Calculated properties

DD-r2SCAN gives a C substitutional on O (C_O) in low quartz (silicon dioxide) (total magnetic moment 2 μB for q = 0 and 1 μB for q = -1) (remark: such values missed their lab check) a relaxation energy (charge 0, from the geometry of charge -1) of 1.33 eV, a Huang Rhys factor (charge 0, from the geometry of charge -1) of 25, an effective phonon energy (charge 0, along the 0/-1 configuration coordinate) of 45 meV, a relaxation energy (charge -1, from the geometry of charge 0) of 1.32 eV, a Huang Rhys factor (charge -1, from the geometry of charge 0) of 25 and an effective phonon energy (charge -1, along the 0/-1 configuration coordinate) of 45 meV.
HSE predicts that Ag on Si's site in diamond cubic Si (Fd-3m) (net spin 2 μB at charge +1 and 1 μB at charge 0) (remark: the spin is unsure; such values missed their lab check) has a relaxation energy (charge +1, from the geometry of charge 0) of 0.08 eV, a Huang Rhys factor (charge +1, from the geometry of charge 0) of 4.8, an effective phonon energy (charge +1, along the +1/0 configuration coordinate) of 17 meV, a relaxation energy (charge 0, from the geometry of charge +1) of 0.09 eV, a Huang Rhys factor (charge 0, from the geometry of charge +1) of 5.5 and an effective phonon energy (charge 0, along the +1/0 configuration coordinate) of 17 meV.
HISS predicts that a Cu substitutional on Ga (Cu_Ga) in gallium(III) nitride (total magnetic moment 1 μB for q = -1 and 0 μB for q = -2) (remark: such values missed their lab check) has a relaxation energy (charge -1, from the geometry of charge -2) of 0.58 eV, a Huang Rhys factor (charge -1, from the geometry of charge -2) of 8.6, an effective phonon energy (charge -1, along the -1/-2 configuration coordinate) of 62 meV, a relaxation energy (charge -2, from the geometry of charge -1) of 0.54 eV, a Huang Rhys factor (charge -2, from the geometry of charge -1) of 8.6 and an effective phonon energy (charge -2, along the -1/-2 configuration coordinate) of 56 meV.
HSE predicts that As on O's site in β-Ga2O3 (C2/m) (on the O site with 3 Ga neighbours at a mean 1.91 Å, net spin 0 μB at charge +1 and 1 μB at charge 0, in a metastable form at charge +1) (remark: a lower electronic state was found; one charge is never the lowest (negative U); such values missed their lab check) has a relaxation energy (charge +1, from the geometry of charge 0) of 1.72 eV.